We ran r2SCAN on Zr₂CdB₃ (P-3m1, #164) and found that its shear modulus is 88 GPa and its Young's modulus is 220 GPa. When Pt₃Au₂ (R-3m, #166) is calculated with r2SCAN, the shear modulus is 43 GPa and the Young's modulus is 121 GPa.